Calculated properties

At the r2SCAN level, BaSc₃(BO₃)₄ (space group R32, No. 155) (remark: without LO-TO splitting) shows a maximum zone-center phonon frequency (no LO-TO splitting) of 1276 cm^-1. At the r2SCAN level, Y₃NiAlS₇ (space group P6₃, No. 173) (remark: without LO-TO splitting) shows a maximum zone-center phonon frequency (no LO-TO splitting) of 487 cm^-1. According to r2SCAN, ZnScRhO₄ (space group Imma, No. 74) (remark: without LO-TO splitting) has a maximum zone-center phonon frequency (no LO-TO splitting) of 648 cm^-1. According to r2SCAN, low-temperature Mn₄Al₁₁ (remark: without LO-TO splitting) has a maximum zone-center phonon frequency (no LO-TO splitting) of 431 cm^-1. According to r2SCAN, Co₂FeSi (space group Fm-3m, No. 225) (remark: without LO-TO splitting) has a maximum zone-center phonon frequency (no LO-TO splitting) of 331 cm^-1. According to r2SCAN, SrAg₂V₄O₁₂ (space group P4/nbm, No. 125) (remark: without LO-TO splitting) has a maximum zone-center phonon frequency (no LO-TO splitting) of 944 cm^-1. According to PBEsol+U, La₂NiO₄ (space group P4₂/ncm, No. 138) (remark: without LO-TO splitting) has a maximum zone-center phonon frequency (no LO-TO splitting) of 682 cm^-1. According to r2SCAN, BaBi2Ta2O9 (space group I4/mmm) (remark: has imaginary modes; without LO-TO splitting) has a maximum zone-center phonon frequency (no LO-TO splitting) of 790 cm^-1. According to r2SCAN, AuBe5-type ZrNi₅ (remark: without LO-TO splitting) has a maximum zone-center phonon frequency (no LO-TO splitting) of 398 cm^-1. At the r2SCAN level, CdBe₂Se₃ (space group Fdd2, No. 43) (remark: without LO-TO splitting) shows a maximum zone-center phonon frequency (no LO-TO splitting) of 531 cm^-1. At the r2SCAN level, ordered Hf₀.₂₅Zr₀.₇₅O₂ (space group I-42m, No. 121) (remark: without LO-TO splitting) shows a maximum zone-center phonon frequency (no LO-TO splitting) of 708 cm^-1. At the r2SCAN level, Tl₄CdV₅O₁₅Cl (space group P4, No. 75) (remark: without LO-TO splitting) shows a maximum zone-center phonon frequency (no LO-TO splitting) of 1044 cm^-1.